First-principles data

## second reaction intermediate (IM2) in the aqueous-phase Sn–O scission of the SnO₂ model cluster Sn(OH)₃-OSn(OH)₃ by HF, 6 further explicit waters, etchant at 1 mol/L, a path on which the metal first binds the new group; at this point: with the bond whole and a new group other than water on the metal
ωB97M-V/SMD//B3LYP-D4 results
Sn-O Wiberg bond order (bond to the leaving group): 0.18
intrinsic atomic orbital charge on the central Sn: 1.99 e
intrinsic atomic orbital charge on the leaving O: -0.71 e
Sn-F Wiberg bond order (new bond): 0.47